Ba2AlNbO6 (Fm-3m), temperature: 600, bands: hse06, doping: 21; r2SCAN's bands fitted to HSE06's (with spin-orbit coupling); bandgap of the input band structure (HSE06 with spin-orbit coupling, negative if the bands overlap) 4.46 eV
CuH (P63mc); r2SCAN's bands fitted to HSE06's (with spin-orbit coupling); bandgap of the input band structure (HSE06 with spin-orbit coupling, negative if the bands overlap) 1.45 eV
BiTeI (Pnma, orthorhombic), temperature: 600, bands: hse06, doping: 20; r2SCAN's bands fitted to HSE06's (with spin-orbit coupling); bandgap of the input band structure (HSE06 with spin-orbit coupling, negative if the bands overlap) 0.80 eV
Cs<sub>2</sub>Ni<sub>3</sub>S<sub>4</sub> (Fmmm, orthorhombic), temperature: 600, bands: hse06, doping: 21; r2SCAN's bands fitted to HSE06's (with spin-orbit coupling); bandgap of the input band structure (HSE06 with spin-orbit coupling, negative if the bands overlap) 2.41 eV
Bi2ICl (C2/m), temperature: 600, bands: hse06, doping: 20; r2SCAN's bands fitted to HSE06's (with spin-orbit coupling); bandgap of the input band structure (HSE06 with spin-orbit coupling, negative if the bands overlap) 0.02 eV
Y2Cl3 (C2/m); r2SCAN's bands fitted to HSE06's (with spin-orbit coupling); bandgap of the input band structure (HSE06 with spin-orbit coupling, negative if the bands overlap) 1.22 eV
PbTe (P6<sub>3</sub>/mmc, hexagonal), temperature: 600, bands: hse06, doping: 20; r2SCAN's bands fitted to HSE06's (with spin-orbit coupling); bandgap of the input band structure (HSE06 with spin-orbit coupling, negative if the bands overlap) 0.07 eV
Cs3NbSe2S2 (Fmm2); r2SCAN's bands fitted to HSE06's (with spin-orbit coupling); bandgap of the input band structure (HSE06 with spin-orbit coupling, negative if the bands overlap) 3.07 eV